beta-Sn: theory against experiment

Highest zone-center phonon (calculated without LO-TO splitting): experiment: 126.6 cm⁻¹ (β-Sn, Γ5 mode, zero-pressure value of fit to pressure data, Raman spectroscopy) | calculated: SevenNet-0 (machine-learned potential) 86.64 cm⁻¹; WC 136.9 cm⁻¹; PET-MAD-S 1.6 (machine-learned potential) 115.6 cm⁻¹; PET-OMat-S (machine-learned potential) 113.7 cm⁻¹; LDA 135.3 cm⁻¹; PBE 121.4 cm⁻¹; PBEsol 132.1 cm⁻¹; HSE06 127.4 cm⁻¹; PET-OMAD-S (machine-learned potential) 130.1 cm⁻¹; optB86b-vdW 128.7 cm⁻¹; r2SCAN 126.4 cm⁻¹; optB88-vdW 119.4 cm⁻¹; PW91 123.9 cm⁻¹; LDA+SOC 134.8 cm⁻¹
Band gap: experiment: 0 eV (a metal, no gap) | calculated: PBEsol 0.00 eV; MGGAC 0.00 eV; rev-vdW-DF2 0.00 eV; HSE12s 0.00 eV; r2SCAN 0.00 eV; HSE06 0.00 eV; LDA 0.00 eV; rSCAN 0.00 eV; AM05 0.00 eV; r2SCAN+D3(BJ)-ATM 0.00 eV; r2SCAN-L 0.00 eV; PBE 0.00 eV; mTASK 0.00 eV; r2SCAN+rVV10 0.00 eV
Lattice constant c: experiment: 3.181 Å (body-centred tetragonal, 298 K) | calculated: PBEsol 3.167 Å; r2SCAN 3.206 Å; LDA 3.135 Å; PBE 3.227 Å